First-principles data

Crystal, Space group, Case, Method, Remark, Result
SrMg2H6, P-31m, "(11-20) facet, 10.2 Å thick film", LAK, "doubtful: the cells may differ in a second way, such as a distortion that only some of them made, so their differences needn't come from the stated change", theoretical lowest direct bandgap 3.532 eV
Sc4Pt2CuZn, R-3m, "(11-20) facet, 6.9 Å thick film", DFT (r2SCAN), -, density of states N(E) averaged over approximately E_F ± 0.2 eV 0.761 states/eV per atom
strontium dialuminate, C2/c, "substitutional Pb impurity at the Al site (site 1 of 2), site fraction 1/16", DD-RSH-CAM, -, theoretical E_gap (HOMO-LUMO) 3.930 eV; net magnetic moment of the simulation cell (spin only) 1 μB; maximum local spin moment 0.315 μB
Mo3N2, C2/c, "neutral native Mo interstitial, periodic cell with 30 atoms", optPBE-vdW, -, density of states N(E) averaged over approximately E_F ± 0.4 eV 0.533 states/eV per atom
InSbSe2, R-3m, -, r²SCAN+rVV10+SOC, doubtful: it includes the strain energy of another functional's geometry, formation energy from the elements -0.32 eV atom⁻¹
CuIrS2, R-3m, "(11-20) facet, 10.7 Å thick film", HSE12s, -, theoretical band gap 1.21 eV
Mo6S7Br, P1, middle pair, DFT (LDA), doubtful: it includes the strain energy of another functional's geometry, E_int of the pair (< 0 for attraction) 0.973 eV
HgC4N2H4Br2, C2/m, "(100) surface, 6.0 Å film", DFT (PBEsol), -, surface formation energy 0.05 J m⁻²
La2Ir3CoSi4, P-4m2, -, DFT (r2SCAN), -, density of states N(E) averaged over approximately E_F ± 0.4 eV 0.451 states/eV per atom
Al4PAsSb2, R3m, "neutral vacant Al site (next to 1 P and 3 Sb), 32-atom cell, μ_i = μ_i(pure element)", DFT (LDA), doubtful: it includes the strain energy of another functional's geometry, E_f 2.62 eV
Ta4CrMo5C4N6, P3m1, close pair, DFT (r2SCAN), "doubtful: the cells may differ in a second way, such as a distortion that only some of them made, so their differences needn't come from the stated change", E_int of the pair (< 0 for attraction) -0.633 eV
Cd2SnS4, I-4, -, mBJ, -, theoretical band gap 2.55 eV